DFT results

hexagonal CoGeMn, gold dopant on a cobalt site, substitution level 1/12 by GAM (remark: doubtful) -> net spin magnetization integrated over the cell 50.8 μB
Y2MnSe4 (space group I41/amd), S substituting for Se, 1 in 16 by DFT-r2SCAN -> net spin magnetization integrated over the cell 20 μB, maximum local spin moment 4.495 μB
monoclinic Ag₂CO₃, iridium dopant on a silver site, dopant: Ir, 25% by DFT (LDA) (remark: doubtful) -> net spin magnetization integrated over the cell 0.465 μB, maximum local spin moment 0.365 μB
InGaNAs (space group Pmc21), Si substituting for N, 1 in 8 by PBEsol+D3(BJ) (remark: doubtful: the moment doesn't fit the electron count, so bands are partly filled on this k-mesh) -> net spin magnetization integrated over the cell 0.799 μB, maximum local spin moment 0.092 μB
gamma-NOTa, lead dopant on a tantalum site (next to 4 N and 2 O), substitution level 1/16 by DFT-r2SCAN -> net spin magnetization integrated over the cell 1 μB, maximum local spin moment 0.602 μB
alpha-O₈V₂Zn₃, platinum dopant on a vanadium site, substitution level 1/4 by AM05 -> net spin magnetization integrated over the cell 1 μB, maximum local spin moment 0.417 μB
PbFCl-type CaClH, yttrium dopant on a calcium site, substitution level 1/8 by MS-PBEl -> net spin magnetization integrated over the cell 1 μB, maximum local spin moment 0.476 μB
ordered Sr₀.₇₅Ca₀.₂₅S (space group P4/mmm), phosphorus dopant on a sulfur site (next to 6 Sr), substitution level 1/16 by DFT-PBEsol -> net spin magnetization integrated over the cell 1 μB, maximum local spin moment 0.562 μB
C₅Cr₂Ta₂Ti (space group R3m), manganese dopant on a titanium site, substitution level 1/4 by DFT-PBEsol (remark: not the ground state; doubtful: two programs disagree under PBEsol) -> net spin magnetization integrated over the cell 7.878 μB
Fe7GaN2 (space group Fm-3m), S substituting for N, 1 in 8 by DFT-HSE06 -> net spin magnetization integrated over the cell 74.3 μB, maximum local spin moment 3.188 μB
Cr₂GeMnS₆ (space group R3), neutral hydrogen interstitial, periodic cell with 30 atoms by SCAN+rVV10 -> net spin magnetization integrated over the cell 32 μB, maximum local spin moment 4.320 μB
CaWO4 (space group I41/a), Zr substituting for Ca, 12.5% Zr by MS0 -> net spin magnetization integrated over the cell 2.001 μB, maximum local spin moment 0.614 μB